DFT results

When a neutral In monovacancy in orthorhombic InAl3As2Sb2 (Cmm2) (simulation box of 32 atoms) is calculated with HSE06, the calculated widest band gap in the vicinity of the Fermi level is 0.355 eV and the calculated electronic gap between occupied and empty levels is 0.000 eV.
When a neutral Li interstitial in TiTaV2O6 (R3) (40-atom cell) is calculated with mTASK (remark: doubtful), the DOS within ~0.4 eV of E_F is 0.062 states/eV per atom, the spin polarization near E_F is -87.95 %, the total spin magnetic moment of the cell is 19 Bohr magnetons and the maximum atom-resolved spin moment is 2.633 Bohr magnetons.
When a N-for-O substitution (2-fold site) in hexagonal KLiSO4 (P6_3) (1/24 substitution) is calculated with mBEEF (remark: doubtful: it includes the strain energy of another functional's geometry), the ΔE_sub is 5.37 eV.
When orthorhombic Ag2CuAl5 (Cmmm) is calculated with GGA-PBEsol, the volume is 15.5 Å3/atom.
We ran r2SCAN+SOC on Ge substituting for Sb in U3Sb4 (I-43d) (12.5% Ge) (remark: doubtful: the moment doesn't fit the electron count, so bands are partly filled on this k-mesh) and found that its calculated electronic gap between occupied and empty levels is 0.000 eV.
We ran MACE-MPA-0 (machine-learned potential) on Ta2Ti3Pt3 (Cmmm) and found that its compression modulus is 185 GPa.
When a neutral Cu monovacancy (9-fold site) in hexagonal LaCu4Ga6 (P-6m2) (33-site supercell, all Δμ = 0 relative to the elemental phases) is calculated with optB88-vdW (remark: doubtful: it includes the strain energy of another functional's geometry), the formation energy is -0.04 eV.
We ran HISS on the (101) surface of Y3CuZn2 (P4/mmm) (6.6 Å film) and found that its calculated E_g is 0.00 eV.
We ran r²SCAN on an Ag-for-Ni substitution (next to 6 Au, 2 In and 3 Ni) in trigonal Ni2AuIn2 (P3m1) (1/12 substitution) and found that its a-axis lattice constant is 4.337 Å, its lattice parameter c is 10.60 Å, its avg. dopant–NN distance (11 neighbors) is 2.808 Å and its volume change per atom is 1.982 %.
When monoclinic Sc4SbBi3(010) (P2/c) (8.3-Å-thick slab) is calculated with HSE06 (remark: doubtful: it includes the strain energy of another functional's geometry), the surface energy σ is 0.95 J/m^2.
When a Sb-for-Ta substitution in tetragonal TaAs (I4_1md) (1/18 substitution) is calculated with HSE06, the calculated electronic gap between occupied and empty levels is 0.000 eV.
When cubic VCo (Pm-3m) is calculated with r²SCAN, the net magnetization is 0.98 μB per atom.
When monoclinic Cd2Ge2PAs3 (C2) is calculated with HSE06, the electron effective mass is 0.05 m_e.
When a Br-for-Se substitution in tetragonal BeAg2GeSe4 (I-4) (1/16 substitution) is calculated with HSE06, the a-axis lattice constant is 5.940 Å, the lattice parameter c is 10.68 Å, the avg. dopant–NN distance (4 neighbors) is 2.735 Å and the volume change per atom is 1.822 %.
When rhombohedral Mg4PdZn2(0001) (R-3m) (7.2-Å-thick slab) is calculated with HISS (remark: doubtful: it includes the strain energy of another functional's geometry), the surface energy σ is 0.77 J/m^2.
When a two-dimensional structure of trigonal Mn2Ga2Se5 (P-3m1) (layer number N = 1) is calculated with r²SCAN (remark: not the ground state), the electron affinity χ is 4.07 eV.
We ran GGA-PBEsol on a neutral Br monovacancy in a sheet of YBr3 (simulation box of 32 atoms) and found that its total spin magnetic moment of the cell is 1 Bohr magnetons.
We ran r²SCAN on Ca5Zn3 (Fmmm) and found that its DOS within ~0.4 eV of E_F is 0.813 states/eV per atom.
We ran LDA on a (11-20)-oriented film of RbScS2 (thickness ≈ 10 Å, K substituted for the outermost Rb) and found that its electron affinity χ is 3.12 eV.
When tetragonal BaPt2Zn2(100) (I4/mmm) (6.5-Å-thick slab) is calculated with HSE12s, the calculated E_g is 0.00 eV.
When a neutral Sb-on-Zn antisite in monoclinic Sr2ZnNSb (P2_1/m) (30-site supercell, all Δμ = 0 relative to the elemental phases) is calculated with r²SCAN, the formation energy is 1.74 eV.
When a H-for-O substitution (site 2 of 2) in ramsdellite TiO2 (1/16 substitution) is calculated with r²SCAN, the total spin magnetic moment of the cell is 1 Bohr magnetons and the maximum atom-resolved spin moment is 0.310 Bohr magnetons.
We ran GGA-PBEsol on the (11-20) surface of AgCuZn2 (R-3m) (4.1 Å film) and found that its mean nearest-neighbour (NN) spacing is 2.550 Å, its film thickness (nucleus to nucleus) is 2.840 Å and its shortest interatomic distance is 2.336 Å.
When SiO2 (amorphous) is measured, the electron affinity is 0.9 eV (300 K, approximate). We ran revTPSS on the (10-10) surface of SiO2 (R32) (4.6 Å film) and found that its electron affinity χ is 3.29 eV.